| formula | symmetry | system | theory | remark | energy of substitution [eV] |
|---|---|---|---|---|---|
| BaIr2Ga9 | P6/mmm | Pt on the Ir site, 1 in 4 | vdW-DF | doubtful: it includes the strain energy of another functional's geometry | 0.18 |
| Y4Rh3Pt | P4/mmm | Al on the Pt site, 1 in 4 | DFT-HSE06 | doubtful: it includes the strain energy of another functional's geometry | 2.08 |
| Mo4InGeC2 | P-6m2 | N substituting for C, 1 in 8 | DFT-PBEsol | - | -0.16 |
| Mg2Cd2SeTe3 | R3m | V substituting for Cd (next to 4 Te), 1 in 8 | DFT-r2SCAN | doubtful: the run may have ended in a false, metastable or unconverged electronic or spin state | 1.03 |
| Ca2Bi2O7 | Imma | Ge on the Bi site (site 2 of 2), 1 in 8 | DFT-HSE06 | - | -1.02 |
| Cu3AsS4 | I-42m | P substituting for As, 1 in 4 | r²SCAN+rVV10 | - | -0.61 |
| WMo5Co7 | R3m | Ta on the W site, 1 in 4 | DFT-PBEsol | - | -0.65 |
| Ta4MoS3Se7 | Cm | Cl on the S site (site 1 of 3), 1 in 9 | rVV10 | - | -0.50 |